{"formula": "vanadium dioxide (VO₂)", "sg": "I-4m2, no. 119", "xc": "constrained RPA (on r2SCAN's bands without spin)", "cRPA Hund's coupling J for the frontier d bands [eV]": 0.44, "energy cost of moving an electron between two ions divided by the hopping broadening of its orbitals": 1.13, "cRPA U/W ratio of the frontier d bands": 1.32, "constrained-RPA on-site interaction U for the frontier d manifold [eV]": 3.8}